Simulation summary

reaction SiF3-SiH3 + H2O (Si-Si cleavage, aqueous, Si cluster model), associative route in pure H₂O, 3 explicit waters in addition to the reactants by ωB97M-V/SMD//B3LYP-D4 (remark: this method missed its lab check; the change with temperature is unreliable) -> Gibbs energy barrier at 80 °C (largest rise from the reactants or any minimum reached first) 108.2 kJ/mol, log10 of the Eyring rate per bond in s⁻¹ (80 °C, in pure water) -3.1, Gibbs energy barrier at 160 °C (largest rise from the reactants or any minimum reached first) 121.4 kJ/mol, log10 of the Eyring rate per bond in s⁻¹ (160 °C, in pure water) -1.7
Si–H bond cleavage in SiH(SiH3)2-H (Si cluster model) by H2O in aqueous solution, associative route in pure H₂O, 3 explicit waters in addition to the reactants by ωB97M-V/SMD//B3LYP-D4 (remark: this method missed its lab check; the change with temperature is unreliable) -> Gibbs energy barrier at 80 °C (largest rise from the reactants or any minimum reached first) 137.2 kJ/mol, log10 of the Eyring rate per bond in s⁻¹ (80 °C, in pure water) -7.4, Gibbs energy barrier at 160 °C (largest rise from the reactants or any minimum reached first) 151.1 kJ/mol, log10 of the Eyring rate per bond in s⁻¹ (160 °C, in pure water) -5.3